Calculated properties

crystal & space group & case & theory & remark & result \\
\hline
InGa$_3$AsSb$_3$ & Cm & neutral antimony monovacancy (next to 5 Ga and 2 Sb), 32-atom simulation cell & r2SCAN & - & mean radial shift ⟨Δr⟩ of the defect's first neighbours (negative if inward) -0.505 Å; max. displacement of host atoms 3.293 Å \\
nickel disilicide & Fm$\bar{3}$m & magnesium replacing nickel, 1/16 substitution & LDA & doubtful & density of states within about 0.4 eV of the Fermi energy 0.328 states/eV per atom \\
Ni2In3 & P-3m1 & Nb substituting for Ni, 1 in 12 & PET-OMat-S (machine-learned potential) & - & substitution energy E$_{sub}$ 1.76 eV \\
GST-124 & Pbam & 2D slab, thickness 1 layer & LDA & doubtful: it includes the strain energy of another functional's geometry & formation energy per atom 0.12 eV/atom \\
In$_4$Al$_2$N$_5$P & P3m1 & carbon replacing nitrogen (site 5 of 5), 1/15 substitution & r2SCAN+D3(BJ)-ATM & - & substitution energy E$_{sub}$ 2.73 eV \\
Rh4NiZn & - & (100) film, about 13 Å thick (on the ordered crystal's own axes), with Fe for the outermost Ni & PBEsol & - & density of states within about 0.2 eV of the Fermi energy 1.462 states/eV per atom; spin polarisation in the vicinity of the Fermi level 2.93 %; maximum spin magnetic moment on a single atom 2.989 μB \\
MoCo$_3$Al$_2$ & P4/mmm & - & PET-OMat-S (machine-learned potential) & - & V/N 12.0 Å^3/atom \\
Ag$_3$Te$_2$ & P$\bar{4}$2$_1$m & (0 0 1) surface plane, thickness t = 20.5 Å & HSE12 & doubtful: it includes the strain energy of another functional's geometry & surface energy γ 0.21 J m⁻² \\
Pb$_4$MgS$_3$Se$_2$ & I4mm & - & PBEsol & - & V/N 25.4 Å^3/atom \\
caesium zirconate & Cmcm & neutral cesium monovacancy, relative to the pure elements, supercell of 36 atoms & PBEsol & - & defect formation energy 3.52 eV \\
CaFeNiAs$_2$ & - & (100) slab, t ≈ 8 Å, outermost As atoms replaced with Sb & PBEsol+DMFT & - & computed band gap 0.00 eV \\
TaNbMo$_4$P$_6$ & P$\bar{6}$m2 & arsenic replacing phosphorus (next to 3 Mo and 3 Ta), 1/18 substitution & PBEsol & - & substitution energy E$_{sub}$ 0.96 eV \\
Sc$_5$Co$_4$Sn & P4/mmm & (1 1 0) surface plane, thickness t = 6.5 Å & HSE06 & doubtful & workfunction 3.94 eV \\
Ga$_3$Al$_3$As$_4$Sb$_2$ & Pmm2 & - & r2SCAN+rVV10 & - & computed largest energy gap near the Fermi level 0.827 eV; computed ε(lowest unoccupied) − ε(highest occupied) 0.827 eV \\
Mg$_2$Cd$_4$S$_4$TeSe & Cm & - & PBEsol & - & effective mass of electrons 0.14 m_e \\
Co$_2$Sn$_3$ & P6$_3$/mmc & (0001) surface plane, thickness t = 6.3 Å & PBEsol & - & workfunction 4.15 eV \\